{"compound": "CoNi3", "space_group": "R-3m, No. 166", "system": "+2.4% (0001) biaxial strain, out-of-plane dimension fixed", "method": "PBEsol+DMFT", "largest lasting moment of a d shell in the paramagnet [μB]": 1.153, "largest instantaneous moment of a d shell [μB]": 1.732, "mass enhancement of the quasiparticles": 2.612}
{"compound": "Ti2RuSi2", "space_group": "Immm, No. 71", "method": "PBEsol+DMFT", "largest lasting moment of a d shell in the paramagnet [μB]": 0.130, "largest instantaneous moment of a d shell [μB]": 1.625, "mass enhancement of the quasiparticles": 1.169}
{"compound": "cubic NbCo2Sn", "method": "PBEsol+DMFT", "largest lasting moment of a d shell in the paramagnet [μB]": 0.594, "largest instantaneous moment of a d shell [μB]": 1.705, "mass enhancement of the quasiparticles": 1.938}
{"compound": "Cs2MoOBr5", "space_group": "I4mm, No. 107", "method": "PBEsol+DMFT", "largest lasting moment of a d shell in the paramagnet [μB]": 0.936, "largest instantaneous moment of a d shell [μB]": 1.761}
{"compound": "V4N2PAs", "space_group": "P-6m2, No. 187", "method": "PBEsol+DMFT", "largest lasting moment of a d shell in the paramagnet [μB]": 0.257, "largest instantaneous moment of a d shell [μB]": 1.830, "mass enhancement of the quasiparticles": 1.333}
{"compound": "Ti4CuAg", "space_group": "P4/mmm", "system": "on the lattice of Ti4AuAg", "method": "PBEsol+DMFT", "largest lasting moment of a d shell in the paramagnet [μB]": 0.141, "largest instantaneous moment of a d shell [μB]": 1.687, "mass enhancement of the quasiparticles": 1.167}
{"compound": "WMoS4", "space_group": "P-6m2, No. 187", "system": "biaxially strained by +1.5% in the (0001) plane", "method": "PBEsol+DMFT", "largest lasting moment of a d shell in the paramagnet [μB]": 0.000, "largest instantaneous moment of a d shell [μB]": 1.731}
{"compound": "Ag2MnPbSe4", "space_group": "I-42m, No. 121", "method": "PBEsol+DMFT", "largest lasting moment of a d shell in the paramagnet [μB]": 4.335, "largest instantaneous moment of a d shell [μB]": 4.401}
{"compound": "WMoSi2C4", "space_group": "P3m1, No. 156", "method": "PBEsol+DMFT", "largest lasting moment of a d shell in the paramagnet [μB]": 0.136, "largest instantaneous moment of a d shell [μB]": 1.728, "mass enhancement of the quasiparticles": 1.082}
{"compound": "full-Heusler TaFe2Al", "method": "PBEsol+DMFT", "largest lasting moment of a d shell in the paramagnet [μB]": 0.032, "largest instantaneous moment of a d shell [μB]": 1.616}
{"compound": "Mg3Mn2HgSe6", "space_group": "P3m1, No. 156", "system": "in the unit cell of Mg3Mn2HgS6", "method": "PBEsol+DMFT", "largest lasting moment of a d shell in the paramagnet [μB]": 4.769, "largest instantaneous moment of a d shell [μB]": 4.793}
{"compound": "Hf3TiC4", "space_group": "Pm-3m, No. 221", "method": "PBEsol+DMFT", "largest lasting moment of a d shell in the paramagnet [μB]": 0.023, "largest instantaneous moment of a d shell [μB]": 1.478, "mass enhancement of the quasiparticles": 1.014}
{"compound": "NaYRuH6", "space_group": "F-43m, No. 216", "system": "biaxially strained by -2.4% in the (111) plane", "method": "PBEsol+DMFT", "largest lasting moment of a d shell in the paramagnet [μB]": 0.000, "largest instantaneous moment of a d shell [μB]": 1.277}
{"compound": "LiYRhSb", "space_group": "F-43m, No. 216", "method": "PBEsol+DMFT", "largest lasting moment of a d shell in the paramagnet [μB]": 0.000, "largest instantaneous moment of a d shell [μB]": 1.136}
{"compound": "CrAs2", "space_group": "P-6m2", "method": "PBEsol+DMFT", "largest lasting moment of a d shell in the paramagnet [μB]": 0.133, "largest instantaneous moment of a d shell [μB]": 1.999}
{"compound": "Mn6GaSn2Si3", "space_group": "Cmmm, No. 65", "method": "PBEsol+DMFT", "largest lasting moment of a d shell in the paramagnet [μB]": 1.437, "largest instantaneous moment of a d shell [μB]": 2.330, "mass enhancement of the quasiparticles": 2.777}